We ran DFT-r2SCAN on diffusion of interstitial helium in intermetallic IrAl (space group Pm-3m) (rate-limiting transition state for 3D diffusion, He with 2 Al and 2 Ir neighbors) (remark: the real crystal is probably full of vacancies, unlike this ideal one) and found that its d_min(He-Al) is 1.79 Å, its d_min(He-Ir) is 2.00 Å, its distance between the He atom and the closest Al site of the perfect lattice is 1.56 Å and its jump length of He is 1.93 Å.